Computed values

Within r2SCAN+rVV10, the (111) surface of K2C2 (I41/acd) is found to have a surface energy of 0.3 J m-2.

Cd on Sc's site in Sc2S3 (Fddd) was studied in the study of a defect (r2SCAN, along one configuration coordinate), where its full width at half maximum of the defect emission at room temperature equals 0.33 eV and its Huang-Rhys factor of the defect equals 9.9.

monoclinic CuCrAs$_{2}$S$_{6}$ (C2/c) was studied in HSE06, where its calculated direct band gap equals 1.73 eV.

sulphotsumoite (Bi$_{3}$Te$_{2}$S) was studied in r2SCAN+rVV10, where its V/N equals 32 Å³/atom.

tetragonal Sr$_{2}$CuO$_{2}$Se (P4/mmm) was studied in r2SCAN, where its ρ equals 5.46 g/cm^3, its ΔE vs. competing phases equals 24 meV per atom and its atomisation energy per atom equals 4.70 eV per atom.

Within G0W0 with spin-orbit coupling, triclinic TiSn$_{7}$O$_{8}$(SO$_{4}$)$_{8}$ (P-1) is found to have a calculated electronic band gap of 5.9 eV.

Within r2SCAN+rVV10, a (100)-oriented surface of tetragonal ordered Ga$_{0.5}$Al$_{0.5}$Bi (I-42d) is found to have a surface energy of 0.7 J m-2.

A neutral vacancy on the oxygen sublattice in trigonal K$_{4}$Zr$_{5}$O$_{12}$ (P-3m1) (oxygen-rich environment) was studied in r2SCAN, where its E$_{form}$ equals 6.5 eV.

ThCr2Si2-type SrCo$_{2}$Si$_{2}$ was studied in r2SCAN, where its modulus of rigidity (G) equals 68 GPa and its E equals 160 GPa.

A (110)-oriented surface of monoclinic Cd$_{2}$InBi$_{5}$ (C2/m) was studied in r2SCAN+rVV10, where its surface energy equals 0.3 J m-2.

triclinic ordered Sn$_{0.9375}$Si$_{0.0625}$H$_{4}$ (P1) was studied in rev-vdW-DF2, where its net spin moment equals 0.0 Bohr magnetons per atom.

Within r2SCAN, monoclinic BaZnIn (C2/m) is found to have a formation energy per atom of -0.4 eV per atom.

Within r2SCAN, orthorhombic gallium antimonate (Cmmm) is found to have a calculated electronic band gap of 1.9 eV.

A nitrogen interstitial in cubic TiW$_{7}$ (Im-3m) was studied in r2SCAN, where its binding energy of a single interstitial N atom equals 0.31 eV, its effective volume of one added nitrogen atom equals 7.2 Å3 and its total magnetic moment of the cell with one extra N atom relative to the pristine cell equals 0.00 μB.

Within a search for surface states (r2SCAN), orthorhombic barium metasilicate (P2$_{1}$2$_{1}$2$_{1}$) is found to have a calculated extent of occupied surface states into the band gap of 0.34 eV.

Within r2SCAN, Mg7Pt2Au2 (I4/mmm) is found to have a bulk modulus B of 81 GPa.

Within r2SCAN, tetragonal Co$_{4}$InGe$_{6}$ (I-42m) is found to have a bulk modulus B of 139 GPa.

A (10-14)-oriented surface of rhombohedral Si$_{19}$Te$_{8}$ (R3c) was studied in r2SCAN (remark: perhaps lowered by a distortion), where its surface energy equals 0.7 J m-2.

triclinic Sr$_{4}$BiTaV$_{6}$O$_{22}$ (P1) was studied in r2SCAN, where its modulus of rigidity (G) equals 35 GPa and its E equals 91 GPa.

Within r2SCAN, MgGa2SnN4 (Pmn21) is found to have a ρ of 5.59 g/cm^3, a ΔE vs. competing phases of 21 meV per atom and an atomisation energy per atom of 4.28 eV per atom.

monoclinic Nb$_{2}$NiP (P2$_{1}$/m) was studied in r2SCAN, where its bulk modulus B equals 226 GPa.

A (010)-oriented surface of orthorhombic NbMo (Cmmm) was studied in the study of adsorption in HSE06 (starting from r2SCAN's structures), where its CO adsorption energy (HSE06) equals -2.318 eV.

Within r2SCAN, GdSbO4 (C2/c) is found to have a formation energy per atom of -2.5 eV per atom.

Within HSE06, orthorhombic Cu$_{2}$CdSiSe$_{4}$ (Pmn2$_{1}$) is found to have a N$_{v}$*K* for holes (HSE06) of 1.0, a m$_{h}$* in the lightest direction (HSE06) of 0.40 mₑ, a largest principal hole effective mass (HSE06) of 1.43 mₑ, a min[E$_{VB1}$(k) − E$_{VB2}$(k)] for the top two valence bands near the VBM (HSE06) of 0.07 eV, an assured N$_{v}$*K* for holes (HSE06) of 1.0 and an assured HSE06 hole DOS effective mass of 0.74 mₑ.

Substitutional palladium on the silicon site in 3C-silicon carbide was studied in the study of a defect (r2SCAN, against HSE06's band edges), where its defect formation energy for a midgap Fermi level, minimized over the allowed atomic chemical potentials equals 5.51 eV.

Within r2SCAN, LiLaW2O8 (P-1) is found to have a modulus of rigidity (G) of 36 GPa and an E of 94 GPa.

MgCrO4 (Cmcm) was studied in an optimally tuned hybrid (PBE-based), where its calculated difference between the minimum direct gap and the fundamental gap with the optimally tuned hybrid functional equals 0.10 eV, its tuned short-range exact-exchange admixture equals 21.1 % and its spatial spread of the Wannier orbital on which the hybrid functional is tuned equals 1.02 Å².

Within r2SCAN, tetragonal NdMnO$_{4}$ (I4$_{1}$/amd) is found to have a weighted surface energy γ̄ (Wulff shape) of 0.72 J m-2, a Wulff area ratio A$_{hkl}$/A$_{total}$ for the dominant form of 73 %, a flatness of the Wulff construction of 1, an elongation of the equilibrium crystal habit of 2.14, a Wulff shape sphericity Ψ of 0.81 and an E$_{f}$ of a 5 nm nanoparticle of -2.501 eV per atom.

Within PET-MAD, on structures that it relaxed and DFT didn't, the (310) surface of Hf4ZrC5 (I4/m) (remark: on (310), next to C and Hf) is found to have an activation energy for dissociative chemisorption of H$_{2}$(g) (ML potential energies and geometries) of 0.51 eV, a H$_{2}$ dissociation TS energy from a machine-learning potential on structures it optimized of 0.51 eV and a dissociative adsorption energy of H$_{2}$ with fragments on neighboring sites, relaxed and evaluated with a machine-learned potential of 0.17 eV.

A (111)-oriented surface of cubic neodymium hexaboride (Pm-3m) was studied in r2SCAN, where its surface energy equals 1.6 J m-2.

orthorhombic InSbSe (Pbam) was studied in r2SCANh, where its calculated direct band gap equals 1.55 eV, its ρ equals 5.50 g/cm^3 and its ΔE vs. competing phases equals -19 meV per atom.

Sc6Te2Se (Pnma) was studied in r2SCAN+rVV10, where its formation energy per atom equals -1.0 eV per atom.